First-principles data

Ca2PtZn (Pmn21) / r²SCAN / enthalpy of formation: -0.70 eV/atom
PdSb3Zr5 (P63/mcm) / r²SCAN / net magnetic moment μ: 0.00 μB/atom
Cs2S6Sb2Ti (P-3) / HSE / calculated Eg (direct): 1.93 eV
Co3GdSi2 (P6/mmm) / r²SCAN / maximum local magnetic moment: 7.07 μB / volume magnetization μ0M: 1.00 T / magnitude of the spin polarization at the Fermi level: 7 % / magnetic energy difference ΔE = E_other − EFM (lowest-energy other order): 7.5 meV per magnetic atom
Co4LuP3 (P4/mmm) / GGA-PBE / calculated density: 8.30 g/cc / cohesion energy: 5.17 eV/atom / DOS(EF): 0.65 per eV per atom
ReTcTe4 (P-1) / r2SCAN+rVV10 / enthalpy of formation: -0.21 eV/atom
cuprite dicopper oxide / r²SCAN / enthalpy of formation: -0.49 eV/atom; vs expt.: formation enthalpy -40 kcal/mol
F21K6Ni7 (R-3) / r2SCAN+U / calculated density: 3.94 g/cc / formation energy with respect to competing phases: 22 meV per atom / DOS(EF): 0.14 per eV per atom
BaO6PbSeSi (Cm) / r²SCAN / calculated band gap: 3.74 eV
CsI3Yb (Pnma) / r2SCAN+rVV10 / volume: 42.4 Å3/atom
HNa2SbSr (P4/mbm) / HSE / net magnetic moment μ: 0.00 μB/atom
Be5Ni4Ti3 (C2/m) / r²SCAN / maximum local magnetic moment: 0.56 μB / volume magnetization μ0M: 0.14 T / magnitude of the spin polarization at the Fermi level: 23 % / magnetic energy difference ΔE = E_other − EFM (lowest-energy other order): 5 meV per magnetic atom